## cubic ZrOS, +1.5% [111] uniaxial strain, lateral dimensions fixed
DFT (PBE) results
mean distance to the closest neighbouring atom: 2.265 Å
shortest bond length from O to its first coordination sphere: 2.102 Å
longest center-to-vertex distance in the O coordination polyhedron: 2.115 Å

## trigonal Sn2Si6C5Ge3 (P3m1, trigonal), +3% shear, axes [1-100] and [0001]
rev-vdW-DF2 results
mean distance to the closest neighbouring atom: 2.064 Å
shortest bond length from Si to its first coordination sphere: 1.900 Å
longest center-to-vertex distance in the Si coordination polyhedron: 2.437 Å